formula; symmetry; system; method; remark; result
CoNiGeSi; Pmc21, orthorhombic; -; DFT (PBEsol); -; D(E) averaged from about 0.2 eV below to about 0.2 eV above EF 0.343 states/eV per atom
B1 GeC; -; -; DFT (PBEsol); -; ΔEf 1.15 eV/atom
ordered Hf0.5Zr0.5O2 (010) surface; Pmmn, orthorhombic; t_film = 5.4 Å; DFT (PBE); -; calculated energy band gap 2.62 eV
AgCuO (100) surface; P4322, tetragonal; t_film = 8.8 Å; DFT (PBEsol); -; specific surface energy 0.79 J/m²
Fe; -; (001) slab, ~14 Å thick, outermost Fe replaced by Cu; DFT (PBEsol); doubtful; calculated energy band gap 0.00 eV
AuAg (010) surface; Pmmn, orthorhombic; t_film = 10.1 Å; PBE+D3(BJ); -; calculated energy band gap 0.00 eV
NASICON-type RbSn2P3O12; -; Bi_Sn (site 2 of 2), on 1 of 4 sublattice sites; DFT (PBEsol); -; "calculated largest eigenvalue gap in the neighborhood of the Fermi level 2.480 eV; calculated energy separation between the highest filled and lowest empty states 0.247 eV"
C49 TiSi2; Cmcm; (100) surface, 8.9 Å film; DFT-LDA; -; specific surface energy 2.38 J/m²
PbSnSTe; R3m, rhombohedral; neutral Va_S, pure-element reservoirs, 28-atom supercell; DFT (PBEsol); -; ΔEf 1.96 eV
ordered ThSi0.5Ge0.5; Pmc21, orthorhombic; neutral Ge_i, pure-element reservoirs, 32-atom supercell; DFT (PBEsol); -; ΔEf 1.91 eV
Ti4HfCN4; R3m, rhombohedral; Se_N (site 2 of 4), with 25% selenium; rev-vdW-DF2; -; D(E) averaged from about 0.4 eV below to about 0.4 eV above EF 0.426 states/eV per atom
ordered HfGe0.5Si1.5 (100) surface; C2, monoclinic; t_film = 6.6 Å; DFT (PBEsol); -; "average nearest-neighbor distance 2.636 Å; film thickness (nucleus to nucleus) 4.575 Å; shortest interatomic distance d_min 2.596 Å"